DFT results

formula; space group; functional; real permittivity ε′ at 633 nm; ε″(633 nm)
Ba2Zn3Si4; C2/m; r2SCAN meta-GGA; 6.0; 20
Ga5Sn; Immm; r2SCAN meta-GGA; -48; 25
LaMgIn; P-62m; r2SCAN meta-GGA; -6.5; 28
HfTiMnRh; P4mm; r2SCAN meta-GGA; 8.8; 23